First-principles data

GGA-PBE run on orthorhombic Al₄MoNb (F222, no. 22), at p = 10 GPa finished: distance from Mo to its farthest first-shell neighbor = 2.818 Å, volume change = -6.504 %
LDA run on orthorhombic Pt₃IrMo₄ (Pmm2, no. 25), -0.75% (001) biaxial strain finished: distance from Mo to its farthest first-shell neighbor = 2.813 Å, out-of-plane strain ε_⊥ for the (001) orientation = 0.523 %
LDA run on orthorhombic Mo₃WN₄ (Imm2, no. 44), uniaxial strain ε = -1.2% along [001] finished: distance from Mo to its farthest first-shell neighbor = 2.184 Å, average strain perpendicular to the loading direction = 0.286 %
GGA-PBE run on TiMo2Co2Si3 (Cmcm), at 6 GPa finished: distance from Mo to its farthest first-shell neighbor = 3.131 Å, volume change = -2.649 %
GGA-PBEsol run on Mo5B6 (Cmmm), +3% biaxial strain in the (010) plane finished: distance from Mo to its farthest first-shell neighbor = 2.442 Å, out-of-plane strain ε_⊥ for the (010) orientation = -2.148 %
GGA-PBEsol run on orthorhombic MoW (Cmmm, no. 65), +1.6% (100) biaxial strain finished: distance from Mo to its farthest first-shell neighbor = 2.742 Å, out-of-plane strain ε_⊥ for the (100) orientation = -1.183 %
rev-vdW-DF2 run on MoO3-II (P21/m), +0.5% uniaxial strain along [010] finished: distance from Mo to its farthest first-shell neighbor = 1.952 Å, average strain perpendicular to the loading direction = -0.253 %
r²SCAN run on monoclinic NiPt₄Mo₂Si₅ (Pm, no. 6), uniaxial strain ε = -2% along [001] finished: distance from Mo to its farthest first-shell neighbor = 2.970 Å, average strain perpendicular to the loading direction = 0.724 %
GGA-PBEsol run on monoclinic MoWGeSi₃ (Cm, no. 8), +3% (001) biaxial strain finished: distance from Mo to its farthest first-shell neighbor = 2.744 Å, out-of-plane strain ε_⊥ for the (001) orientation = -1.392 %
rev-vdW-DF2 run on orthorhombic Mo₃WSe₈ (Pmm2, no. 25) finished: distance from Mo to its farthest first-shell neighbor = 2.543 Å
GGA-PBE run on orthorhombic Fe₃Mo₃Ge₂ (Pmmm, no. 47) finished: distance from Mo to its farthest first-shell neighbor = 2.919 Å
r²SCAN+D3(BJ) run on monoclinic MoWS₂Se₂ (Pm, no. 6), +2% (001) biaxial strain finished: distance from Mo to its farthest first-shell neighbor = 2.547 Å, out-of-plane strain ε_⊥ for the (001) orientation = -0.790 %
rev-vdW-DF2 run on orthorhombic Mo₃WTe₈ (Pmm2, no. 25), +1.6% (010) biaxial strain finished: distance from Mo to its farthest first-shell neighbor = 2.745 Å, out-of-plane strain ε_⊥ for the (010) orientation = -0.824 %
GGA-PBE run on orthorhombic Mo₂C, uniaxial strain ε = -3% along [100] finished: distance from Mo to its farthest first-shell neighbor = 2.126 Å, average strain perpendicular to the loading direction = 1.030 %
r²SCAN run on orthorhombic MoTiSi₂ (Pmm2, no. 25), -1.5% (001) biaxial strain finished: distance from Mo to its farthest first-shell neighbor = 3.070 Å, out-of-plane strain ε_⊥ for the (001) orientation = 2.035 %
GGA-PBE run on monoclinic VTa₂MoO₈ (Cm, no. 8), +0.5% (001) biaxial strain finished: distance from Mo to its farthest first-shell neighbor = 1.777 Å, out-of-plane strain ε_⊥ for the (001) orientation = -0.456 %
r²SCAN+rVV10 run on orthorhombic MoWNb₂S₈ (Pmm2, no. 25) finished: distance from Mo to its farthest first-shell neighbor = 2.434 Å
GGA-PBE run on monoclinic Mo₃NbN₄ (C2/m, no. 12), +1% (010) biaxial strain finished: distance from Mo to its farthest first-shell neighbor = 2.248 Å, out-of-plane strain ε_⊥ for the (010) orientation = -0.715 %
GGA-PBE run on orthorhombic MoWO₅ (Amm2, no. 38), -0.5% (100) biaxial strain finished: distance from Mo to its farthest first-shell neighbor = 2.201 Å, out-of-plane strain ε_⊥ for the (100) orientation = 0.061 %
rev-vdW-DF2 run on orthorhombic MoW₃Se₈ (Pmm2, no. 25), uniaxial strain ε = +1.6% along [100] finished: distance from Mo to its farthest first-shell neighbor = 2.549 Å, average strain perpendicular to the loading direction = -0.311 %
GGA-PBE run on orthorhombic MoWN₂ (Pmm2, no. 25), +2% (010) biaxial strain finished: distance from Mo to its farthest first-shell neighbor = 2.256 Å, out-of-plane strain ε_⊥ for the (010) orientation = -1.260 %
GGA-PBE run on monoclinic Mo₂S₃ (P2₁/m, no. 11), +1.2% (100) biaxial strain finished: distance from Mo to its farthest first-shell neighbor = 2.838 Å, out-of-plane strain ε_⊥ for the (100) orientation = -0.768 %
PBE+D3(BJ) run on monoclinic MoW₃S₂Se₆ (Pm, no. 6), uniaxial strain ε = +4.5% along [010] finished: distance from Mo to its farthest first-shell neighbor = 2.550 Å, average strain perpendicular to the loading direction = -0.822 %
GGA-PBEsol run on WMoO6 (Pmm2), -1% biaxial strain in the (010) plane finished: distance from Mo to its farthest first-shell neighbor = 1.893 Å, out-of-plane strain ε_⊥ for the (010) orientation = 0.345 %
PBE+D3(BJ) run on monoclinic Mo₂W₂S₅Te₃ (Cm, no. 8), -1.5% (010) biaxial strain finished: distance from Mo to its farthest first-shell neighbor = 2.732 Å, out-of-plane strain ε_⊥ for the (010) orientation = 0.412 %